Computed values

Si-I, point defect Znᵢ, net charge +1, 1 unpaired e⁻, 1E20 defects/cc, free-carrier scattering omitted | HSE06 (partly with r2SCAN force constants) + T-matrix and Boltzmann transport (remark: the same calculation in r2SCAN missed its lab check on dopants that give free carriers; leaves out scattering by the defect's spin or reorientation) | LTC at 300 K with a 20 nm boundary MFP 13.3 W/mK | LTC at 300 K with a 100 nm boundary MFP 25.3 W/mK | LTC at 300 K with a 1000 nm boundary MFP 39.5 W/mK
gas-phase dissociative electron attachment e⁻ + Me2NNH2 → CH3NNH2⁻ + CH3, parent molecule: 1,1-dimethylhydrazine | CCSD(T)//ωB97X-D3(BJ) (remark: not checked against measurements) | thermodynamic threshold energy at 0 K 2.78 eV
free-standing (011) slab of polar orthorhombic (Pca21) ZrO₂ with 8 cation layers, P_s along c, 1×2 surface mesh, O²⁻ added to and removed from the positive and negative faces respectively, 1 each per 76 Å² cell | r2SCAN+rVV10 (remark: not checked against measurements) | bulk-referenced out-of-plane strain between cation planes 7 and 8 (labeled from the face with positive bound polarization charge) -9.9 %
zinc blende GaN co-doped with 16.7% Zn and 16.7% Zr on the cation sites, relaxed lattice parameters and positions (zero stress), one Ga₃₂Zn₈Zr₈N₄₈ SQS, no configurational averaging | r2SCAN+rVV10 | effective coordination number of N 3.9 | d_mean(N), bond length 1.982 angstrom